{"compound": "baddeleyite-type HfO₂", "system": "hydrogen interstitial complexed with tin substituting for hafnium, μ_tot(q = -2) = 1 μB, μ_tot(q = -3) = 0 μB", "method": "HISS", "remark": "one charge is never the lowest (negative U); the pair isn't bound at some charges; this method missed its lab check", "triple acceptor level (2−/3−) above Ev [eV]": 5.04, "triple acceptor level (2−/3−) below Ec [eV]": 1.53}
{"compound": "β-Si3N4", "space_group": "P63/m", "system": "C on N's site next to C on Si's site, in its lowest form at each charge", "method": "DD-r2SCAN", "remark": "its two charges lie on unlike sites or axes; not checked against measurements", "acceptor level (0/−) above Ev [eV]": 2.91, "shift per unit pressure of the (0/-1) defect level measured from the valence band edge, ET − EV [meV/GPa]": 36, "linear pressure coefficient of E_CBM − ε(0/-1) [meV/GPa]": -22}